Simulation summary

CH adsorbed on Al/Sc-terminated Al3Sc(111) precovered with 12.1 N per nm², 1.16 nm² cell by rev-vdW-DF2 (remark: the surface itself rearranges; the layer rearranges into a higher form than its reference, and a lower one may exist; the layer has a lower arrangement that the search missed; may include a further rebuilding of the surface) -> net Bader charge of the adsorbate -2.10 e, change in work function due to adsorption -0.15 eV, largest harmonic frequency of the adsorbed species 2947 cm⁻¹
zincblende Ge0.5Si0.5, Si-site Cd, modeled as ordered, q = -2 defects at 1E20/cm³, no phonon scattering by electrons or holes by PBEsol (partly with r2SCAN force constants) + T-matrix and Boltzmann transport (remark: the same calculation in r2SCAN missed its lab check on dopants that give free carriers; the real, disordered material conducts heat much less well) -> lattice thermal conductivity at room temperature with defect scattering from the mass difference only 56.5 W/(m K), κ_lat at room temperature with the defect modeled as a pure force-constant perturbation 50.3 W/(m K)
Ta4N3 (space group I4/mmm, tetragonal), Ta-site Mg, B1-derived structure with ordered vacancies, energetically preferred inequivalent site by PBEsol on r2SCAN geometries (remark: not checked against measurements) -> dissolution energy of Mg with elemental bulk Mg and Ta as reference states 0.15 eV
amorphous In-Ga oxide (In:Ga = 1:1), O atom (of those within 4 Å) whose 1s level changes most at an O vacancy (charge 0) by r2SCAN with a full core hole (remark: such values missed their lab check; a learned potential made the glass; some sites may ionize in a larger cell; some sites aren't minima in HSE06; some sites include a lasting rearrangement of the glass) -> O K-edge XAS centroid (528–548 eV, 1 eV broadening, calibrated to the measured ZnO peak), averaged over the 3 sites bonded to 3 In and 1 Ga 538.29 eV, O K-edge XAS centroid (528–548 eV, 1 eV broadening, calibrated to the measured ZnO peak), averaged over the 5 sites bonded to 1 In and 2 Ga 539.01 eV, average defect-induced shift in the oxygen K-edge absorption onset over 32 sites, each referenced to the same atom without the defect -0.30 eV, defect-induced shift of the O K-edge XAS onset for the same atom (lowest of 32 sites) -1.14 eV, edge-onset shift ΔE in the O K-edge absorption spectrum versus the same atom in the defect-free host, highest of 32 sites 0.45 eV, standard deviation (1σ) of the O K-edge absorption onset shift over 32 sites 0.32 eV
gaseous InMe2(hfac), name: (hexafluoroacetylacetonato)dimethylindium by G0W0@ωB97X-D3(BJ)//ωB97X-D3(BJ) (remark: not checked against measurements) -> ionization energy of occupied level 14, counted from the highest, degenerate levels grouped 17.0 eV, ionization energy of occupied level 15, counted from the highest, degenerate levels grouped 17.0 eV, ionization energy of occupied level 16, counted from the highest, degenerate levels grouped 17.1 eV, ionization energy of occupied level 17, counted from the highest, degenerate levels grouped 18.4 eV, ionization energy of occupied level 18, counted from the highest, degenerate levels grouped 18.6 eV, ionization energy of occupied level 19, counted from the highest, degenerate levels grouped 20.5 eV
HCOOH* decomposition to COOH* + H* over Mo(110) in the presence of coadsorbed ethylcyclopentadienyl (EtCp) at 2.3 nm⁻², periodic surface cell of 1.75 square nanometres by rev-vdW-DF2 (remark: not checked against measurements) -> reaction energy with each species adsorbed separately -0.35 eV
β-Si3N4(10-10) surface terminated with 4.5 NH2 and 4.5 NH per nm², band of the antisymmetric N-H stretch of weakly hydrogen-bonded NH2 bonded to Si (one mode per cell) at the reacting site after the step N-H* + Hf(NMe2)4 → N-Hf(NMe2)3* + HNMe2, slab model with a cell area of 1.3 nm² by r2SCAN+rVV10 (remark: not checked against measurements; the product may have lower forms) -> per-cell infrared absorption intensity for light polarized normal to the surface 0.5 km/mol
Bi3SbTe6 (space group R-3m, rhombohedral), C at an interstitial site, ordered alloy by r2SCAN+rVV10 -> Bader charge of the C atom in charge state +4 -1.00 e, Bader charge of the C atom in charge state +1 -1.09 e, Bader charge of the C atom in charge state -2 -1.28 e